Computed values

Within scalar-relativistic r2SCAN, an isolated pair of neutral Zr and Cs atoms (lowest electronic state found, relative to the separate atoms) (remark: not checked against measurements) is found to have a V(r = 0.35 Å) of 8448.6 eV, a V(r = 0.4 Å) of 5800.7 eV, a V(r = 0.45 Å) of 4168.4 eV, a V(r = 0.5 Å) of 3101.5 eV, a V(r = 0.6 Å) of 1790.9 eV and a V(r = 0.7 Å) of 1047.9 eV.

a pair of neutral Cr and Ga atoms in vacuum (lowest-lying state found, measured from the free-atom dissociation limit) was studied in scalar-relativistic r2SCAN (remark: not checked against measurements), where its V(r = 2 Å) equals 0.304 eV, its V(r = 2.2 Å) equals -0.516 eV and its V(r = 2.4 Å) equals -0.938 eV.

Within scalar-relativistic Hartree-Fock, a pair of neutral As and Xe atoms in vacuum (lowest-lying state found, measured from the free-atom dissociation limit) (remark: not checked against measurements) is found to have a V(r = 0.3 Å) of 10486.1 eV, a V(r = 0.35 Å) of 7131.4 eV, a V(r = 0.4 Å) of 4988.0 eV, a V(r = 0.45 Å) of 3514.0 eV, a V(r = 0.5 Å) of 2557.2 eV and a V(r = 0.6 Å) of 1459.4 eV.

Within scalar-relativistic ωB97M-V, a pair of neutral P and Au atoms in vacuum (lowest-lying state found, measured from the free-atom dissociation limit) (remark: not checked against measurements) is found to have a V(r = 0.25 Å) of 10947.9 eV, a V(r = 0.3 Å) of 7008.0 eV, a V(r = 0.35 Å) of 4712.9 eV, a V(r = 0.4 Å) of 3277.6 eV, a V(r = 0.45 Å) of 2325.2 eV and a V(r = 0.5 Å) of 1681.4 eV.

a pair of neutral H and V atoms in vacuum (lowest-lying state found, measured from the free-atom dissociation limit) was studied in scalar-relativistic CCSD(T) (remark: not checked against measurements), where its V(r = 0.25 Å) equals 380.6 eV, its V(r = 0.3 Å) equals 258.8 eV, its V(r = 0.35 Å) equals 179.6 eV, its V(r = 0.4 Å) equals 126.9 eV, its V(r = 0.45 Å) equals 91.02 eV and its V(r = 0.5 Å) equals 66.48 eV.

Within scalar-relativistic r2SCAN, a pair of neutral Be and Ti atoms in vacuum (lowest-lying state found, measured from the free-atom dissociation limit) (remark: not checked against measurements; r2SCAN's free Ti atom has a configuration that isn't the lowest in CCSD(T)) is found to have a V(r = 2 Å) of -0.344 eV and a V(r = 2.2 Å) of -0.849 eV.

Within scalar-relativistic MP2, an isolated pair of neutral S and Y atoms (lowest electronic state found, relative to the separate atoms) (remark: not checked against measurements) is found to have a V(r = 1.1 Å) of 78.28 eV, a V(r = 1.3 Å) of 33.25 eV, a V(r = 1.4 Å) of 21.03 eV, a V(r = 1.5 Å) of 12.49 eV, a V(r = 1.6 Å) of 6.244 eV and a V(r = 1.8 Å) of -1.130 eV.

a pair of neutral Na and Hg atoms in vacuum (lowest-lying state found, measured from the free-atom dissociation limit) was studied in scalar-relativistic ωB97M-V (remark: not checked against measurements), where its V(r = 2 Å) equals 2.705 eV, its V(r = 2.2 Å) equals 1.333 eV, its V(r = 2.4 Å) equals 0.617 eV, its V(r = 2.6 Å) equals 0.247 eV, its V(r = 2.8 Å) equals 0.064 eV and its V(r = 3 Å) equals -0.019 eV.

Within scalar-relativistic r2SCAN, a pair of neutral F and Cr atoms in vacuum (lowest-lying state found, measured from the free-atom dissociation limit) (remark: not checked against measurements) is found to have a V(r = 0.125 Å) of 10606.8 eV, a V(r = 0.15 Å) of 7709.5 eV, a V(r = 0.2 Å) of 4407.1 eV, a V(r = 0.25 Å) of 2732.4 eV, a V(r = 0.3 Å) of 1816.9 eV and a V(r = 0.35 Å) of 1275.2 eV.

Within scalar-relativistic PBE0, a pair of neutral Sr and Y atoms in vacuum (lowest-lying state found, measured from the free-atom dissociation limit) (remark: not checked against measurements) is found to have a V(r = 0.7 Å) of 738.8 eV, a V(r = 0.8 Å) of 469.8 eV, a V(r = 0.9 Å) of 308.8 eV, a V(r = 1 Å) of 206.4 eV, a V(r = 1.1 Å) of 140.1 eV and a V(r = 1.2 Å) of 95.66 eV.

a pair of neutral Ti and Pt atoms in vacuum (lowest-lying state found, measured from the free-atom dissociation limit) was studied in scalar-relativistic MP2 (remark: not checked against measurements; lacks spin-orbit coupling, which matters here; far from CCSD(T), as second order isn't enough), where its V(r = 1.4 Å) equals 13.92 eV, its V(r = 1.5 Å) equals 5.400 eV, its V(r = 1.6 Å) equals 0.206 eV and its V(r = 1.8 Å) equals -4.627 eV.

Within scalar-relativistic MP2, an isolated pair of neutral Au atoms (lowest electronic state found, relative to the separate atoms) (remark: not checked against measurements) is found to have a V(r = 0.45 Å) of 8157.9 eV, a V(r = 0.9 Å) of 580.6 eV, a V(r = 1 Å) of 362.2 eV, a V(r = 1.1 Å) of 232.5 eV, a V(r = 1.2 Å) of 150.2 eV and a V(r = 1.3 Å) of 97.34 eV.

Within scalar-relativistic PBE0, a pair of neutral Ru and In atoms in vacuum (lowest-lying state found, measured from the free-atom dissociation limit) (remark: not checked against measurements) is found to have a V(r = 0.8 Å) of 592.2 eV, a V(r = 0.9 Å) of 363.6 eV, a V(r = 1 Å) of 233.0 eV, a V(r = 1.1 Å) of 152.2 eV, a V(r = 1.2 Å) of 99.87 eV and a V(r = 1.3 Å) of 65.49 eV.

an isolated pair of neutral Zn and Au atoms (lowest electronic state found, relative to the separate atoms) was studied in scalar-relativistic ωB97M-V (remark: not checked against measurements), where its V(r = 1.4 Å) equals 30.64 eV, its V(r = 1.5 Å) equals 19.10 eV, its V(r = 1.6 Å) equals 11.65 eV, its V(r = 1.8 Å) equals 3.747 eV, its V(r = 2 Å) equals 0.570 eV and its V(r = 2.2 Å) equals -0.572 eV.

a pair of neutral Cr and Pb atoms in vacuum (lowest-lying state found, measured from the free-atom dissociation limit) was studied in scalar-relativistic ωB97M-V (remark: not checked against measurements), where its V(r = 0.3 Å) equals 10862.9 eV, its V(r = 0.35 Å) equals 7210.9 eV, its V(r = 0.4 Å) equals 4920.6 eV, its V(r = 0.45 Å) equals 3480.1 eV, its V(r = 0.5 Å) equals 2531.7 eV and its V(r = 0.6 Å) equals 1388.3 eV.

an isolated pair of neutral Kr and Bi atoms (lowest electronic state found, relative to the separate atoms) was studied in scalar-relativistic MP2 (remark: not checked against measurements; lacks spin-orbit coupling, which matters here), where its V(r = 3 Å) equals 0.564 eV, its V(r = 3.25 Å) equals 0.252 eV, its V(r = 3.5 Å) equals 0.101 eV and its V(r = 3.75 Å) equals 0.030 eV.

Within scalar-relativistic CCSD(T), a pair of neutral Pd and Re atoms in vacuum (lowest-lying state found, measured from the free-atom dissociation limit) (remark: not checked against measurements; lacks spin-orbit coupling, which matters here; less sure, as one determinant describes the pair poorly) is found to have a V(r = 1.8 Å) of 4.059 eV and a V(r = 2 Å) of 0.267 eV.

Within scalar-relativistic LDA, a pair of neutral Si and Mo atoms in vacuum (lowest-lying state found, measured from the free-atom dissociation limit) (remark: not checked against measurements) is found to have a V(r = 0.5 Å) of 1121.7 eV, a V(r = 0.6 Å) of 632.5 eV, a V(r = 0.7 Å) of 387.2 eV, a V(r = 0.8 Å) of 247.5 eV, a V(r = 0.9 Å) of 159.2 eV and a V(r = 1 Å) of 101.1 eV.

Within scalar-relativistic LDA, an isolated pair of neutral Be and Xe atoms (lowest electronic state found, relative to the separate atoms) (remark: not checked against measurements) is found to have a V(r = 1.5 Å) of 9.936 eV, a V(r = 1.6 Å) of 7.062 eV, a V(r = 1.8 Å) of 3.717 eV, a V(r = 2 Å) of 2.058 eV, a V(r = 2.2 Å) of 1.160 eV and a V(r = 2.4 Å) of 0.637 eV.

Within scalar-relativistic MP2, a pair of neutral Ni and Rb atoms in vacuum (lowest-lying state found, measured from the free-atom dissociation limit) (remark: not checked against measurements) is found to have a V(r = 0.35 Å) of 4590.6 eV, a V(r = 0.4 Å) of 3176.0 eV, a V(r = 0.45 Å) of 2284.0 eV, a V(r = 0.5 Å) of 1667.6 eV, a V(r = 0.6 Å) of 934.4 eV and a V(r = 0.7 Å) of 539.0 eV.

a pair of neutral Lu and Hf atoms in vacuum (lowest-lying state found, measured from the free-atom dissociation limit) was studied in scalar-relativistic Hartree-Fock (remark: not checked against measurements), where its V(r = 0.4 Å) equals 9718.3 eV, its V(r = 0.45 Å) equals 6726.8 eV, its V(r = 0.5 Å) equals 4772.3 eV, its V(r = 0.6 Å) equals 2443.3 eV, its V(r = 0.7 Å) equals 1307.5 eV and its V(r = 0.8 Å) equals 738.2 eV.

Within scalar-relativistic CCSD(T), a pair of neutral F and Hg atoms in vacuum (lowest-lying state found, measured from the free-atom dissociation limit) (remark: not checked against measurements) is found to have a V(r = 1.2 Å) of 30.72 eV, a V(r = 1.3 Å) of 17.85 eV, a V(r = 1.4 Å) of 9.813 eV, a V(r = 1.5 Å) of 4.889 eV, a V(r = 1.6 Å) of 1.936 eV and a V(r = 1.8 Å) of -0.711 eV.

a pair of neutral Ga and Kr atoms in vacuum (lowest-lying state found, measured from the free-atom dissociation limit) was studied in scalar-relativistic LDA (remark: not checked against measurements), where its V(r = 3.25 Å) equals -0.127 eV.

an isolated pair of neutral Fe and Zr atoms (lowest electronic state found, relative to the separate atoms) was studied in scalar-relativistic PBE0 (remark: not checked against measurements), where its V(r = 1.2 Å) equals 29.81 eV, its V(r = 1.3 Å) equals 15.48 eV, its V(r = 1.4 Å) equals 7.075 eV, its V(r = 1.5 Å) equals 2.390 eV, its V(r = 1.6 Å) equals -0.009 eV and its V(r = 1.8 Å) equals -1.452 eV.

Within scalar-relativistic r2SCAN, a pair of neutral Al and Rb atoms in vacuum (lowest-lying state found, measured from the free-atom dissociation limit) (remark: not checked against measurements) is found to have a V(r = 1.8 Å) of 6.361 eV, a V(r = 2 Å) of 3.274 eV, a V(r = 2.2 Å) of 1.575 eV, a V(r = 2.4 Å) of 0.598 eV, a V(r = 2.6 Å) of 0.037 eV and a V(r = 2.8 Å) of -0.263 eV.

a pair of neutral Cs and Ta atoms in vacuum (lowest-lying state found, measured from the free-atom dissociation limit) was studied in scalar-relativistic Hartree-Fock (remark: not checked against measurements; lacks spin-orbit coupling, which matters here), where its V(r = 2 Å) equals 8.194 eV, its V(r = 2.2 Å) equals 4.041 eV, its V(r = 2.4 Å) equals 2.098 eV, its V(r = 2.6 Å) equals 1.193 eV and its V(r = 2.8 Å) equals 0.755 eV.

Within scalar-relativistic ωB97M-V, an isolated pair of neutral C and Au atoms (lowest electronic state found, relative to the separate atoms) (remark: not checked against measurements) is found to have a V(r = 0.2 Å) of 7470.8 eV, a V(r = 0.25 Å) of 4610.2 eV, a V(r = 0.3 Å) of 3020.3 eV, a V(r = 0.35 Å) of 2038.2 eV, a V(r = 0.4 Å) of 1417.4 eV and a V(r = 0.45 Å) of 1016.3 eV.

Within scalar-relativistic ωB97M-V, a pair of neutral Y and Sn atoms in vacuum (lowest-lying state found, measured from the free-atom dissociation limit) (remark: not checked against measurements) is found to have a V(r = 0.7 Å) of 979.6 eV, a V(r = 0.8 Å) of 587.3 eV, a V(r = 0.9 Å) of 363.0 eV, a V(r = 1 Å) of 234.0 eV, a V(r = 1.1 Å) of 155.9 eV and a V(r = 1.2 Å) of 105.9 eV.

Within scalar-relativistic LDA, a pair of neutral Tc and Ta atoms in vacuum (lowest-lying state found, measured from the free-atom dissociation limit) (remark: not checked against measurements) is found to have a V(r = 0.35 Å) of 10447.8 eV, a V(r = 0.4 Å) of 7145.5 eV, a V(r = 0.45 Å) of 4987.8 eV, a V(r = 0.5 Å) of 3500.3 eV, a V(r = 0.6 Å) of 1843.2 eV and a V(r = 0.7 Å) of 1043.5 eV.

Within scalar-relativistic PBE0, a pair of neutral I and Tl atoms in vacuum (lowest-lying state found, measured from the free-atom dissociation limit) (remark: not checked against measurements) is found to have a V(r = 0.9 Å) of 586.6 eV, a V(r = 1 Å) of 372.1 eV and a V(r = 1.1 Å) of 238.0 eV.

a pair of neutral Rb and Pd atoms in vacuum (lowest-lying state found, measured from the free-atom dissociation limit) was studied in scalar-relativistic Hartree-Fock (remark: not checked against measurements), where its V(r = 0.7 Å) equals 845.9 eV, its V(r = 0.8 Å) equals 520.2 eV, its V(r = 0.9 Å) equals 317.2 eV, its V(r = 1 Å) equals 194.7 eV, its V(r = 1.1 Å) equals 121.8 eV and its V(r = 1.2 Å) equals 77.64 eV.

a pair of neutral Ca and Hg atoms in vacuum (lowest-lying state found, measured from the free-atom dissociation limit) was studied in scalar-relativistic CCSD(T) (remark: not checked against measurements), where its V(r = 1.1 Å) equals 115.0 eV, its V(r = 1.2 Å) equals 77.79 eV, its V(r = 1.3 Å) equals 53.50 eV, its V(r = 1.4 Å) equals 37.45 eV, its V(r = 1.5 Å) equals 26.71 eV and its V(r = 1.6 Å) equals 19.45 eV.